{"compound": "β′-NbRu", "system": "uniaxial strain ε = +1.2% along [110]", "method": "DFT-PBEsol", "mean transverse strain ε_trans [%]": -0.462}
{"compound": "PbH4", "space_group": "Cmcm", "method": "DFT-PBEsol", "DOS near EF (about ±0.2 eV) [states/eV per atom]": 0.147}